Al<sub>2</sub>Fe<sub>4</sub>NbTa (R-3m, #166) by GGA-PBEsol (remark: doubtful: it includes the strain energy of another functional's geometry) => formation energy -0.45 eV per atom
Ge<sub>2</sub>Bi<sub>2</sub>Se<sub>5</sub> (P-3m1, #164) by r²SCAN (remark: doubtful: it includes the strain energy of another functional's geometry) => formation energy -0.30 eV per atom
YAlO3 (R-3c) by GGA-PBEsol => formation energy -3.42 eV per atom; vs expt.: YAlO3 (perovskite, Pnma): formation enthalpy = -1813.4 kJ/mol (298 K)
K<sub>4</sub>P<sub>3</sub> (Cmcm, #63) by PBE+D3(BJ) => formation energy -0.45 eV per atom
MnP-type NiSi (Pnma) by DFT-LDA (remark: doubtful: it includes the strain energy of another functional's geometry) => formation energy -0.59 eV per atom; vs expt.: formation enthalpy = -20.5 kcal/mol (298 K)
Ge3Sn (C2/m) by GGA-PBEsol => formation energy 0.07 eV per atom
SnVS<sub>4</sub> (C2/m, #12) by PBE+D3(BJ) => formation energy -0.65 eV per atom
GaAgSeTe (P3m1, #156) by PBE+D3(BJ) (remark: doubtful: it includes the strain energy of another functional's geometry) => formation energy -0.17 eV per atom
Al<sub>8</sub>Cu<sub>2</sub>RuCo (I4/mmm, #139) by TPSS (remark: doubtful: it includes the strain energy of another functional's geometry) => formation energy -0.19 eV per atom
Zr<sub>2</sub>Pd<sub>12</sub>GeSi<sub>3</sub> (P-6, #174) by GGA-PBE => formation energy -0.62 eV per atom
SnHfSe<sub>4</sub> (I4<sub>1</sub>/a, #88) by DFT-LDA (remark: doubtful: it includes the strain energy of another functional's geometry) => formation energy -0.70 eV per atom
AlScO<sub>3</sub> (R3c, #161) by rSCAN (remark: doubtful: it includes the strain energy of another functional's geometry) => formation energy -3.60 eV per atom
MgLaTl (P-62m) by PBE+D3(BJ) (remark: doubtful: it includes the strain energy of another functional's geometry) => formation energy -0.39 eV per atom
HfTeS<sub>2</sub> (P2<sub>1</sub>/m, #11) by PBE+D3(BJ) => formation energy -1.19 eV per atom
Y<sub>4</sub>P<sub>2</sub>Se<sub>3</sub> (P-6m2, #187) by GGA-PBEsol => formation energy -1.39 eV per atom
Cd<sub>3</sub>MgO<sub>4</sub> (Pm, #6) by WC => formation energy -1.45 eV per atom
RuWO<sub>4</sub> (Cmmm, #65) by GGA-PBE (remark: doubtful: it includes the strain energy of another functional's geometry) => formation energy -1.52 eV per atom
AlB<sub>3</sub>N<sub>2</sub>As<sub>2</sub> (Imm2, #44) by GGA-PBE => formation energy -0.01 eV per atom
GaIn<sub>2</sub>AlTe<sub>4</sub> (I222, #23) by PET-OMAD-S (machine-learned potential) => formation energy -0.16 eV per atom
Al<sub>2</sub>CuS<sub>4</sub> (R3m, #160), 2D form, 1L nanosheet by vdW-DF-cx => formation energy -0.79 eV per atom
InS (P6<sub>3</sub>/mmc, #194) by PBE+D3(BJ) => formation energy -0.61 eV per atom; vs expt.: InS (Pnnm): formation enthalpy = -138.1 kJ/mol (298.15 K)
InAl<sub>5</sub>P<sub>3</sub>As<sub>3</sub> (P1, #1) by GGA-PBE => formation energy -0.50 eV per atom
HInO<sub>2</sub> (Pmn2<sub>1</sub>, #31) by GGA-PBE => formation energy -1.39 eV per atom
Ca<sub>2</sub>N (R-3m, #166) by DFT-LDA (remark: doubtful: it includes the strain energy of another functional's geometry) => formation energy -1.02 eV per atom